Relaxed structures from a DFT study of MoCl5 adsorbed on bare θ-TaN(0001), ending in Ta

They can include metastable forms and reference structures, such as a clean host or a free molecule. Learned potentials proposed many of the starting structures, and made any amorphous part.

A slab (Cl5MoN36Ta48, net moment 3.9 μB), relaxed in r2SCAN+rVV10 with the first 36 atoms held:
90
Lattice="10.1499 0 0 -5.0749 8.79 0 0 0 30" pbc="T T F"
Ta 0 0 5
Ta 5.075 0 5
Ta 2.537 1.465 5
Ta 7.612 1.465 5
Ta 0 2.93 5
Ta 5.075 2.93 5
Ta -2.537 4.395 5
Ta 2.537 4.395 5
Ta 0 5.86 5
Ta 5.075 5.86 5
Ta -2.537 7.325 5
Ta 2.537 7.325 5
N 3.383 0 6.44
N 8.458 0 6.44
N 0.846 1.465 6.44
N 5.921 1.465 6.44
N -1.692 2.93 6.44
N 3.383 2.93 6.44
N 0.846 4.395 6.44
N 5.921 4.395 6.44
N -1.692 5.86 6.44
N 3.383 5.86 6.44
N -4.229 7.325 6.44
N 0.846 7.325 6.44
Ta 0 0 7.88
Ta 5.075 0 7.88
Ta 2.537 1.465 7.88
Ta 7.612 1.465 7.88
Ta 0 2.93 7.88
Ta 5.075 2.93 7.88
Ta -2.537 4.395 7.88
Ta 2.537 4.395 7.88
Ta 0 5.86 7.88
Ta 5.075 5.86 7.88
Ta -2.537 7.325 7.88
Ta 2.537 7.325 7.88
N 8.459 0 9.323
N 0.847 1.467 9.32
N 5.921 1.464 9.321
N 3.385 2.931 9.319
N 8.454 2.933 9.325
N 0.844 4.396 9.321
N 5.922 4.396 9.331
N -1.697 5.861 9.333
N 3.389 5.859 9.325
N -4.225 7.32 9.33
N 0.84 7.323 9.32
N -1.695 8.783 9.33
Ta 0.006 0.003 10.755
Ta 2.539 1.464 10.758
Ta 7.613 1.462 10.767
Ta -0.004 2.937 10.758
Ta 5.077 2.927 10.764
Ta 2.542 4.399 10.759
Ta 7.608 4.394 10.784
Ta -0.008 5.859 10.768
Ta 5.079 5.854 10.784
Ta -2.541 7.322 10.795
Ta 2.534 7.324 10.754
Ta -0.007 8.785 10.764
N 3.385 0 12.226
N 8.46 0.001 12.179
N 0.857 1.503 12.155
N 5.93 1.457 12.18
N 3.382 2.932 12.171
N 8.458 2.923 12.195
N 0.848 4.385 12.183
N 5.922 4.371 12.222
N -1.695 5.856 12.235
N 3.386 5.862 12.185
N 0.812 7.323 12.158
N 5.914 7.334 12.214
Ta 0.018 0.027 13.591
Ta 5.145 0.012 13.633
Ta 2.551 1.536 13.626
Ta 0.012 2.889 13.631
Ta 5.065 2.893 13.622
Ta 2.5 4.36 13.633
Ta 0.043 5.833 13.644
Ta 2.483 7.289 13.617
Ta 7.624 1.436 13.664
Ta 7.627 4.356 13.68
Ta 5.02 5.928 13.695
Ta -2.554 7.352 13.726
Cl 3.434 0.153 15.479
Cl 5.828 4.288 15.462
Cl -1.574 5.803 15.507
Cl 9.27 1.322 15.661
Mo 3.975 7.561 15.659
Cl 3.828 6.055 17.393

A slab (Cl5MoN36Ta48, net moment 4.6 μB), relaxed in r2SCAN+rVV10 with the first 36 atoms held:
90
Lattice="10.1499 0 0 -5.0749 8.79 0 0 0 30" pbc="T T F"
Ta 0 0 5
Ta 5.075 0 5
Ta 2.537 1.465 5
Ta 7.612 1.465 5
Ta 0 2.93 5
Ta 5.075 2.93 5
Ta -2.537 4.395 5
Ta 2.537 4.395 5
Ta 0 5.86 5
Ta 5.075 5.86 5
Ta -2.537 7.325 5
Ta 2.537 7.325 5
N 3.383 0 6.44
N 8.458 0 6.44
N 0.846 1.465 6.44
N 5.921 1.465 6.44
N -1.692 2.93 6.44
N 3.383 2.93 6.44
N 0.846 4.395 6.44
N 5.921 4.395 6.44
N -1.692 5.86 6.44
N 3.383 5.86 6.44
N -4.229 7.325 6.44
N 0.846 7.325 6.44
Ta 0 0 7.88
Ta 5.075 0 7.88
Ta 2.537 1.465 7.88
Ta 7.612 1.465 7.88
Ta 0 2.93 7.88
Ta 5.075 2.93 7.88
Ta -2.537 4.395 7.88
Ta 2.537 4.395 7.88
Ta 0 5.86 7.88
Ta 5.075 5.86 7.88
Ta -2.537 7.325 7.88
Ta 2.537 7.325 7.88
N 8.46 0.002 9.321
N 0.847 1.464 9.322
N 5.92 1.464 9.323
N -1.691 2.932 9.328
N 3.382 2.926 9.321
N 0.843 4.395 9.325
N 5.922 4.394 9.324
N -1.696 5.861 9.334
N 3.385 5.859 9.317
N -4.222 7.326 9.331
N 0.844 7.325 9.318
N -1.697 8.785 9.331
Ta 5.071 0.002 10.764
Ta 2.535 1.459 10.769
Ta 7.615 1.465 10.766
Ta -0.001 2.93 10.771
Ta 5.07 2.926 10.761
Ta 2.532 4.395 10.757
Ta 7.608 4.393 10.778
Ta 0.001 5.861 10.765
Ta 5.076 5.86 10.763
Ta -2.539 7.323 10.801
Ta 2.54 7.326 10.75
Ta -5.068 8.788 10.767
N 3.383 0.003 12.231
N 8.453 0.002 12.175
N 0.849 1.465 12.192
N 5.922 1.458 12.189
N -1.677 2.915 12.198
N 3.385 2.93 12.173
N 0.853 4.386 12.193
N 5.874 4.388 12.162
N -1.694 5.852 12.232
N 3.387 5.865 12.171
N 5.918 7.323 12.229
N 0.857 7.352 12.155
Ta -0.037 0.064 13.629
Ta 2.543 1.51 13.632
Ta 5.065 2.948 13.641
Ta 2.604 4.414 13.62
Ta 5.023 5.843 13.629
Ta 0.035 5.886 13.636
Ta 2.529 7.349 13.607
Ta 0.045 8.75 13.63
Ta 7.601 1.433 13.66
Ta 0.009 2.886 13.667
Ta 7.596 4.361 13.665
Ta -2.513 7.253 13.755
Cl 3.464 0.141 15.494
Cl 0.918 4.244 15.542
Cl 5.734 7.357 15.462
Cl 6.623 2.802 15.595
Mo -1.313 5.167 15.742
Cl -2.356 6.119 17.559

A slab (Cl5MoN36Ta48, net moment 4.1 μB), relaxed in r2SCAN+rVV10 with the first 36 atoms held:
90
Lattice="10.1499 0 0 -5.0749 8.79 0 0 0 30" pbc="T T F"
Ta 0 0 5
Ta 5.075 0 5
Ta 2.537 1.465 5
Ta 7.612 1.465 5
Ta 0 2.93 5
Ta 5.075 2.93 5
Ta -2.537 4.395 5
Ta 2.537 4.395 5
Ta 0 5.86 5
Ta 5.075 5.86 5
Ta -2.537 7.325 5
Ta 2.537 7.325 5
N 3.383 0 6.44
N 8.458 0 6.44
N 0.846 1.465 6.44
N 5.921 1.465 6.44
N -1.692 2.93 6.44
N 3.383 2.93 6.44
N 0.846 4.395 6.44
N 5.921 4.395 6.44
N -1.692 5.86 6.44
N 3.383 5.86 6.44
N -4.229 7.325 6.44
N 0.846 7.325 6.44
Ta 0 0 7.88
Ta 5.075 0 7.88
Ta 2.537 1.465 7.88
Ta 7.612 1.465 7.88
Ta 0 2.93 7.88
Ta 5.075 2.93 7.88
Ta -2.537 4.395 7.88
Ta 2.537 4.395 7.88
Ta 0 5.86 7.88
Ta 5.075 5.86 7.88
Ta -2.537 7.325 7.88
Ta 2.537 7.325 7.88
N 3.382 -0.001 9.322
N 8.453 0.002 9.322
N 0.846 1.468 9.318
N 5.921 1.466 9.329
N 3.387 2.928 9.327
N 8.456 2.926 9.325
N 0.848 4.393 9.321
N 5.917 4.392 9.329
N -1.691 5.862 9.322
N 3.387 5.859 9.322
N 0.844 7.324 9.321
N 5.918 7.322 9.323
Ta 5.075 0.003 10.768
Ta 10.143 0 10.755
Ta 2.54 1.466 10.766
Ta 7.609 1.464 10.781
Ta 0 2.928 10.764
Ta 5.075 2.927 10.789
Ta -2.535 4.398 10.759
Ta 2.543 4.391 10.767
Ta 0.004 5.859 10.762
Ta 5.075 5.856 10.775
Ta -2.542 7.326 10.766
Ta 2.535 7.326 10.761
N 5.931 1.449 12.207
N 0.837 1.464 12.168
N 3.374 2.923 12.218
N 8.45 2.925 12.198
N 0.858 4.392 12.175
N 5.938 4.391 12.211
N -1.671 5.893 12.165
N 3.388 5.867 12.184
N 0.84 7.313 12.181
N 5.905 7.332 12.18
N -1.7 8.779 12.178
N 3.374 8.784 12.183
Ta 10.112 0.036 13.605
Ta 2.488 1.412 13.631
Ta 0.008 2.936 13.63
Ta -2.495 4.407 13.59
Ta 2.546 4.434 13.63
Ta 2.549 7.291 13.628
Ta -0.041 8.714 13.63
Ta 5.143 2.908 13.704
Ta 0.024 5.846 13.652
Ta 5.086 5.928 13.685
Ta -2.551 7.353 13.661
Ta 7.557 1.421 13.758
Cl 3.274 2.892 15.43
Cl -0.814 4.263 15.617
Cl 6.6 5.97 15.705
Mo 6.832 3.425 15.84
Cl 7.723 1.25 16.269
Cl 5.379 3.569 17.643

A slab (Cl5MoN36Ta48, net moment 4 μB), relaxed in r2SCAN+rVV10 with the first 36 atoms held:
90
Lattice="10.1499 0 0 -5.0749 8.79 0 0 0 30" pbc="T T F"
Ta 0 0 5
Ta 5.075 0 5
Ta 2.537 1.465 5
Ta 7.612 1.465 5
Ta 0 2.93 5
Ta 5.075 2.93 5
Ta -2.537 4.395 5
Ta 2.537 4.395 5
Ta 0 5.86 5
Ta 5.075 5.86 5
Ta -2.537 7.325 5
Ta 2.537 7.325 5
N 3.383 0 6.44
N 8.458 0 6.44
N 0.846 1.465 6.44
N 5.921 1.465 6.44
N -1.692 2.93 6.44
N 3.383 2.93 6.44
N 0.846 4.395 6.44
N 5.921 4.395 6.44
N -1.692 5.86 6.44
N 3.383 5.86 6.44
N -4.229 7.325 6.44
N 0.846 7.325 6.44
Ta 0 0 7.88
Ta 5.075 0 7.88
Ta 2.537 1.465 7.88
Ta 7.612 1.465 7.88
Ta 0 2.93 7.88
Ta 5.075 2.93 7.88
Ta -2.537 4.395 7.88
Ta 2.537 4.395 7.88
Ta 0 5.86 7.88
Ta 5.075 5.86 7.88
Ta -2.537 7.325 7.88
Ta 2.537 7.325 7.88
N 8.46 -0.001 9.323
N 0.843 1.46 9.329
N 5.919 1.462 9.326
N -1.692 2.928 9.32
N 3.38 2.927 9.326
N 0.847 4.395 9.322
N 5.92 4.396 9.32
N -1.691 5.867 9.323
N 3.382 5.858 9.321
N -4.227 7.326 9.331
N 0.845 7.327 9.329
N -1.691 8.788 9.33
Ta 2.529 1.461 10.772
Ta 7.61 1.465 10.764
Ta -0.006 2.928 10.761
Ta 5.073 2.929 10.76
Ta -2.537 4.4 10.75
Ta 2.536 4.386 10.767
Ta 0.003 5.864 10.766
Ta 5.073 5.86 10.76
Ta -2.534 7.33 10.782
Ta 2.539 7.322 10.764
Ta 0.003 8.787 10.78
Ta 5.072 8.786 10.781
N 3.393 0.004 12.217
N 8.45 0.002 12.192
N 0.795 1.467 12.194
N 5.92 1.478 12.2
N 3.382 2.929 12.193
N 8.451 2.939 12.171
N 0.852 4.393 12.185
N 5.934 4.406 12.163
N 3.384 5.849 12.177
N -1.686 5.862 12.184
N 0.865 7.309 12.208
N 5.917 7.308 12.23
Ta 2.504 1.442 13.637
Ta 7.614 1.482 13.633
Ta -0.023 2.998 13.633
Ta 5.119 2.971 13.634
Ta -2.508 4.378 13.604
Ta -0.012 5.81 13.639
Ta 5.06 5.798 13.623
Ta 2.572 7.322 13.625
Ta 5.067 0.047 13.689
Ta 2.557 4.404 13.661
Ta -2.511 7.292 13.677
Ta 5 8.78 13.692
Cl 0.919 7.258 15.448
Cl 0.745 1.58 15.484
Cl 5.903 7.183 15.489
Mo 3.99 1.46 15.681
Cl 4.018 3.954 15.758
Cl -1.487 8.593 17.224

A slab (Cl5MoN36Ta48, net moment 3.9 μB), relaxed in r2SCAN+rVV10 with the first 36 atoms held:
90
Lattice="10.1499 0 0 -5.0749 8.79 0 0 0 30" pbc="T T F"
Ta 0 0 5
Ta 5.075 0 5
Ta 2.537 1.465 5
Ta 7.612 1.465 5
Ta 0 2.93 5
Ta 5.075 2.93 5
Ta -2.537 4.395 5
Ta 2.537 4.395 5
Ta 0 5.86 5
Ta 5.075 5.86 5
Ta -2.537 7.325 5
Ta 2.537 7.325 5
N 3.383 0 6.44
N 8.458 0 6.44
N 0.846 1.465 6.44
N 5.921 1.465 6.44
N -1.692 2.93 6.44
N 3.383 2.93 6.44
N 0.846 4.395 6.44
N 5.921 4.395 6.44
N -1.692 5.86 6.44
N 3.383 5.86 6.44
N -4.229 7.325 6.44
N 0.846 7.325 6.44
Ta 0 0 7.88
Ta 5.075 0 7.88
Ta 2.537 1.465 7.88
Ta 7.612 1.465 7.88
Ta 0 2.93 7.88
Ta 5.075 2.93 7.88
Ta -2.537 4.395 7.88
Ta 2.537 4.395 7.88
Ta 0 5.86 7.88
Ta 5.075 5.86 7.88
Ta -2.537 7.325 7.88
Ta 2.537 7.325 7.88
N 8.457 0.003 9.322
N 0.842 1.466 9.327
N 5.921 1.462 9.326
N 3.386 2.929 9.319
N 8.457 2.928 9.332
N 0.843 4.393 9.321
N 5.924 4.393 9.328
N -1.692 5.855 9.322
N 3.384 5.861 9.319
N -4.231 7.327 9.321
N 0.843 7.326 9.329
N -1.69 8.788 9.327
Ta 10.145 0.003 10.768
Ta 2.537 1.467 10.759
Ta 7.607 1.464 10.777
Ta -0.002 2.927 10.774
Ta 5.081 2.93 10.769
Ta 2.542 4.394 10.751
Ta 7.614 4.39 10.778
Ta 0.001 5.854 10.765
Ta 5.077 5.862 10.761
Ta -2.538 7.321 10.762
Ta 2.533 7.327 10.762
Ta -0.002 8.786 10.784
N 3.386 0.003 12.197
N 8.458 0.002 12.191
N 0.833 1.467 12.202
N 5.915 1.467 12.203
N 3.403 2.948 12.151
N 8.453 2.922 12.226
N 0.856 4.396 12.187
N 5.919 4.395 12.227
N -1.672 5.828 12.169
N 3.385 5.86 12.169
N 0.843 7.313 12.221
N 5.898 7.335 12.169
Ta 7.595 1.425 13.644
Ta 2.572 1.52 13.629
Ta 5.024 2.882 13.643
Ta 2.528 4.418 13.601
Ta -0.017 5.833 13.63
Ta 5.034 5.9 13.635
Ta -2.532 7.29 13.618
Ta 2.601 7.333 13.628
Ta 5.019 0.034 13.709
Ta 0.034 2.963 13.669
Ta -2.536 4.422 13.684
Ta 5.075 8.742 13.658
Cl 0.967 7.244 15.448
Cl 8.454 2.909 15.489
Cl 5.774 4.435 15.47
Cl 0.874 1.323 15.562
Mo -2.262 8.723 15.703
Cl -1.075 8.281 17.633

A slab (Cl5MoN36Ta48, net moment 3.9 μB), relaxed in r2SCAN+rVV10 with the first 36 atoms held:
90
Lattice="10.1499 0 0 -5.0749 8.79 0 0 0 30" pbc="T T F"
Ta 0 0 5
Ta 5.075 0 5
Ta 2.537 1.465 5
Ta 7.612 1.465 5
Ta 0 2.93 5
Ta 5.075 2.93 5
Ta -2.537 4.395 5
Ta 2.537 4.395 5
Ta 0 5.86 5
Ta 5.075 5.86 5
Ta -2.537 7.325 5
Ta 2.537 7.325 5
N 3.383 0 6.44
N 8.458 0 6.44
N 0.846 1.465 6.44
N 5.921 1.465 6.44
N -1.692 2.93 6.44
N 3.383 2.93 6.44
N 0.846 4.395 6.44
N 5.921 4.395 6.44
N -1.692 5.86 6.44
N 3.383 5.86 6.44
N -4.229 7.325 6.44
N 0.846 7.325 6.44
Ta 0 0 7.88
Ta 5.075 0 7.88
Ta 2.537 1.465 7.88
Ta 7.612 1.465 7.88
Ta 0 2.93 7.88
Ta 5.075 2.93 7.88
Ta -2.537 4.395 7.88
Ta 2.537 4.395 7.88
Ta 0 5.86 7.88
Ta 5.075 5.86 7.88
Ta -2.537 7.325 7.88
Ta 2.537 7.325 7.88
N 3.383 0.003 9.321
N 0.845 1.467 9.326
N 5.921 1.464 9.318
N -1.688 2.932 9.33
N 3.381 2.933 9.327
N 0.84 4.395 9.334
N 5.924 4.395 9.327
N -1.687 5.854 9.326
N 3.379 5.861 9.33
N -4.229 7.325 9.319
N 0.846 7.32 9.333
N 3.38 8.785 9.323
Ta 2.538 1.473 10.766
Ta 7.613 1.459 10.756
Ta -0.005 2.93 10.783
Ta 5.076 2.928 10.758
Ta -2.536 4.391 10.779
Ta 2.529 4.397 10.771
Ta -0.004 5.856 10.789
Ta 5.077 5.864 10.759
Ta -2.533 7.326 10.75
Ta 2.534 7.319 10.782
Ta -0.001 8.788 10.758
Ta 5.074 8.789 10.756
N -4.201 7.35 12.147
N 3.376 0 12.178
N 0.847 1.448 12.202
N 5.93 1.442 12.15
N 3.386 2.933 12.183
N 8.454 2.921 12.222
N 0.801 4.391 12.218
N 5.912 4.395 12.198
N -1.699 5.855 12.209
N 3.387 5.866 12.207
N 0.841 7.334 12.24
N 3.384 8.788 12.186
Ta 5.048 0.05 13.619
Ta 7.59 1.44 13.606
Ta 5.068 2.9 13.629
Ta 2.557 4.385 13.636
Ta 5.106 5.883 13.627
Ta -2.544 7.317 13.605
Ta -5.055 8.784 13.618
Ta 2.535 1.396 13.669
Ta 0.006 2.868 13.689
Ta 7.565 4.441 13.683
Ta -0.046 5.878 13.693
Ta 2.596 7.382 13.703
Cl 8.34 2.85 15.493
Cl 0.91 4.338 15.501
Cl 0.776 7.475 15.509
Mo 4.172 4.417 15.583
Cl 3.966 1.91 15.821
Cl 4.152 6.947 15.811

A slab (Cl5MoN36Ta48), relaxed in rev-vdW-DF2 with the first 36 atoms held:
90
Lattice="10.1844 0 0 -5.0922 8.8199 0 0 0 30.102" pbc="T T F"
Ta 0 0 5.017
Ta 5.092 0 5.017
Ta 2.546 1.47 5.017
Ta 7.638 1.47 5.017
Ta 0 2.94 5.017
Ta 5.092 2.94 5.017
Ta -2.546 4.41 5.017
Ta 2.546 4.41 5.017
Ta 0 5.88 5.017
Ta 5.092 5.88 5.017
Ta -2.546 7.35 5.017
Ta 2.546 7.35 5.017
N 3.394 0 6.462
N 8.487 0 6.462
N 0.849 1.47 6.462
N 5.941 1.47 6.462
N -1.698 2.94 6.462
N 3.395 2.94 6.462
N 0.849 4.41 6.462
N 5.941 4.41 6.462
N -1.698 5.88 6.462
N 3.394 5.88 6.462
N -4.243 7.35 6.462
N 0.849 7.35 6.462
Ta 0 0 7.907
Ta 5.092 0 7.907
Ta 2.546 1.47 7.907
Ta 7.638 1.47 7.907
Ta 0 2.94 7.907
Ta 5.092 2.94 7.907
Ta -2.546 4.41 7.907
Ta 2.546 4.41 7.907
Ta 0 5.88 7.907
Ta 5.092 5.88 7.907
Ta -2.546 7.35 7.907
Ta 2.546 7.35 7.907
N 8.486 0.003 9.354
N 0.846 1.472 9.358
N 5.942 1.468 9.358
N 3.398 2.94 9.351
N 8.486 2.938 9.363
N 0.846 4.408 9.352
N 5.944 4.408 9.359
N -1.698 5.876 9.354
N 3.395 5.881 9.351
N -4.245 7.352 9.353
N 0.846 7.351 9.361
N -1.695 8.817 9.36
Ta 10.18 0.003 10.803
Ta 2.546 1.473 10.795
Ta 7.633 1.469 10.813
Ta -0.002 2.937 10.809
Ta 5.099 2.94 10.806
Ta -2.544 4.405 10.813
Ta 2.55 4.41 10.788
Ta 0.001 5.875 10.802
Ta 5.095 5.882 10.797
Ta -2.546 7.346 10.8
Ta 2.542 7.353 10.798
Ta -0.001 8.817 10.821
N 3.398 0.005 12.241
N 8.49 0.004 12.233
N 0.835 1.475 12.236
N 5.936 1.473 12.249
N 3.414 2.959 12.194
N 0.858 4.412 12.229
N -1.678 5.849 12.212
N 3.397 5.88 12.21
N 5.919 7.36 12.211
N 8.483 2.933 12.263
N 5.94 4.41 12.267
N 0.847 7.34 12.261
Ta 2.536 4.432 13.645
Ta 7.624 1.431 13.688
Ta 2.577 1.527 13.669
Ta 5.041 2.894 13.688
Ta 0.033 2.971 13.71
Ta -2.542 4.434 13.727
Ta -0.017 5.852 13.672
Ta 5.053 5.923 13.678
Ta -2.541 7.319 13.67
Ta 2.612 7.36 13.672
Ta 5.096 8.771 13.701
Ta 5.034 0.033 13.757
Cl 8.487 2.916 15.544
Cl 5.799 4.456 15.52
Cl 0.978 7.259 15.497
Cl 0.895 1.317 15.619
Mo -2.241 8.758 15.757
Cl -1.071 8.203 17.671

A slab (Cl5MoN36Ta48), relaxed in vdW-DF2 with the first 36 atoms held:
90
Lattice="10.427 0 0 -5.2135 9.03 0 0 0 30.819" pbc="T T F"
Ta 0 0 5.137
Ta 5.214 0 5.137
Ta 2.606 1.505 5.137
Ta 7.82 1.505 5.137
Ta 0 3.01 5.137
Ta 5.214 3.01 5.137
Ta -2.606 4.515 5.137
Ta 2.606 4.515 5.137
Ta 0 6.02 5.137
Ta 5.213 6.02 5.137
Ta -2.606 7.525 5.137
Ta 2.606 7.525 5.137
N 3.475 0 6.616
N 8.689 0 6.616
N 0.869 1.505 6.616
N 6.083 1.505 6.616
N -1.738 3.01 6.616
N 3.475 3.01 6.616
N 0.869 4.515 6.616
N 6.083 4.515 6.616
N -1.738 6.02 6.616
N 3.475 6.02 6.616
N -4.345 7.525 6.616
N 0.869 7.525 6.616
Ta 0 0 8.095
Ta 5.214 0 8.095
Ta 2.606 1.505 8.095
Ta 7.82 1.505 8.095
Ta 0 3.01 8.095
Ta 5.214 3.01 8.095
Ta -2.606 4.515 8.095
Ta 2.606 4.515 8.095
Ta 0 6.02 8.095
Ta 5.213 6.02 8.095
Ta -2.606 7.525 8.095
Ta 2.606 7.525 8.095
N 8.687 0.003 9.577
N 0.866 1.506 9.582
N 6.083 1.503 9.581
N 3.478 3.009 9.573
N 8.688 3.008 9.587
N 0.867 4.513 9.574
N 6.086 4.514 9.582
N -1.739 6.016 9.577
N 3.476 6.021 9.573
N -4.346 7.528 9.576
N 0.865 7.526 9.584
N -1.736 9.027 9.584
Ta 2.612 4.514 11.043
Ta 10.422 0.005 11.063
Ta 2.607 1.506 11.055
Ta 7.815 1.505 11.071
Ta -0.003 3.005 11.068
Ta 5.221 3.011 11.062
Ta -2.605 4.511 11.072
Ta 0.001 6.014 11.059
Ta 5.217 6.024 11.055
Ta -2.608 7.522 11.059
Ta 2.601 7.527 11.055
Ta -0.002 9.025 11.081
N 3.481 0.006 12.534
N 8.689 0.001 12.521
N 0.858 1.512 12.532
N 6.076 1.509 12.533
N 3.498 3.023 12.474
N 0.876 4.512 12.512
N -1.718 5.984 12.497
N 3.48 6.024 12.493
N 6.054 7.538 12.499
N 8.685 3.005 12.555
N 6.084 4.518 12.559
N 0.866 7.51 12.552
Ta 7.796 1.461 14.019
Ta 2.648 1.57 14.013
Ta 5.155 2.959 14.016
Ta 0.037 3.053 14.045
Ta 2.595 4.536 13.965
Ta -0.019 5.984 14
Ta 5.164 6.071 14.007
Ta -2.601 7.488 14.007
Ta 2.68 7.537 14.004
Ta 5.202 8.972 14.034
Ta 5.147 0.045 14.097
Ta -2.601 4.551 14.059
Cl 8.681 2.987 15.942
Cl 5.911 4.566 15.918
Cl 1.017 7.411 15.894
Cl 0.893 1.328 16.045
Mo -2.287 8.945 16.136
Cl -1.149 8.352 18.123
